Computed values

Crystal & System & Method & Hirshfeld spin density on the terminal H of the central Mo atom & Hirshfeld spin population on the N,N'-diisopropylacetamidinato ligand \\
\hline
gaseous MoO2H(iPr-amd)⁻ & doublet, anion of: (N,N'-diisopropylacetamidinato)hydridodioxomolybdenum & ωB97X-D3(BJ) & 0.02 & 0.10 \\